First-principles data

Within the Bethe-Salpeter equation for an X-ray absorption spectrum (on r2SCAN's bands), NdP3O9 in C2221 (remark: at one of O's 5 sites) is found to have a σ$_{abs}$ at the first O K-edge XAS peak (BSE) of 2.40 Mb.